DFT results

Ho2O2S (P-3m1), (01-11) surface, ending in O over Ho; DFT (r2SCAN); O surface-atom displacement along the outward normal, referenced to the slab center -0.14 Å